Within r²SCAN with spin–orbit coupling, InV4Te8 (F-43m) is found to have a magnetic anisotropy constant of -1.15 MJ/m³ and a magnetic anisotropy energy of -0.64 meV per magnetic atom.

Within r²SCAN+U+rVV10, Ti3AtCl7 (P1) is found to have an electrons per atom (filled shells, Ti 3d) of 2.5, a band centre from the valence band top (filled shells, Ti 3d) of -2.45 eV, an electrons per atom (filled shells, At 6p) of 5.1, a band centre from the valence band top (filled shells, At 6p) of -2.67 eV, an electrons per atom (filled shells, Cl 3p) of 5.5 and a band centre from the valence band top (filled shells, Cl 3p) of -4.00 eV.

Fe₆O₇F₅ (No. 6) was studied in DFT (r2SCAN), where its mean field temperature equals 875 K.

Within r²SCAN+rVV10, Ba2RhGe (R3m) is found to have a plasma frequency of 2.50 eV, a rms Fermi velocity of 3.01 ×10⁵ m/s, a resistivity times mean free path of 28.5 ×10⁻¹⁶ Ω m², a lowest plasma frequency of 0.79 eV, a highest plasma frequency of 3.01 eV and a resistivity times mean free path along best axis of 20.2 ×10⁻¹⁶ Ω m².

A missing Nb atom (VNb) in Nb₂MoO₈ (No. 1) (Wyckoff position 1a at (0.37, 0.13, 0.26), chemical potentials most favourable to the defect) was studied in r²SCAN with HSE06 band edges (remark: further charges may be stable), where its formation energy with Fermi level at valence band top (charge -5) equals 16.62 eV.

Within DFT (r2SCAN), Rb₂Pt(CN)₄ (No. 74) is found to have a hole Frohlich coupling of 11.5.

YNbPd₂Sn₂ (No. 31) was studied in r²SCAN with spin–orbit coupling (remark: The undoped crystal's own electrons and holes change the coefficient by 10 μV/K or more up to 10¹⁹ per cm³ at 600 K and up to 10²⁰ at 900 K, and the second set's often at heavier doping and lower temperature too. Those values, of which some even have their sign reversed, hang on the gap, and on giving electrons and holes the same relaxation time. HSE06 gives these bands a gap of 0.54 eV), where its undoped Seebeck coefficient (a, 300 K) equals -145 μV/K, its undoped Seebeck coefficient (a, 600 K) equals -45 μV/K, its undoped Seebeck coefficient (a, 900 K) equals -23 μV/K, its undoped Seebeck coefficient (b, 300 K) equals 247 μV/K and its undoped Seebeck coefficient (b, 900 K) equals 34 μV/K.

FeIr3 (Imm2) was studied in DFT (r2SCAN), where its field gradient's asymmetry (Fe) equals 0.32.

Within DFT (r2SCAN), KHg(SCN)₃ (No. 11) is found to have a quadrupole coupling size (Hg) of 338 MHz and a highest NQR line (Hg) of 170 MHz.

A substitutional S atom (SSi) in diamond cubic Si was studied in hybrid DFT (HSE06) (remark: further charges may be stable), where its transition level above valence band (+2/+1) equals 0.42 eV, its transition level below conduction band (+2/+1) equals 0.72 eV, its transition level above valence band (+1/0) equals 0.85 eV and its transition level below conduction band (+1/0) equals 0.30 eV. Experiment gives Si (Fd-3m) a defect level below the conduction band of 0.3 eV (for S, double donor, first donor level, substitutional site), a defect level below the conduction band of 613.6 meV (for S, double donor, substitutional, ionisation of S+), a defect level below the conduction band of 0.37 eV (for S, 300 K, donor) and a defect level below the conduction band of 0.3 eV (for S, donor, dilute sulfur doping).

CrP (No. 62) was studied in DFT (r2SCAN), where its Curie Weiss temperature equals 414 K.

CaIr (No. 194) was studied in DFT (r2SCAN), where its quadrupole coupling size (Ir) equals 410 MHz and its highest NQR line (Ir) equals 205 MHz.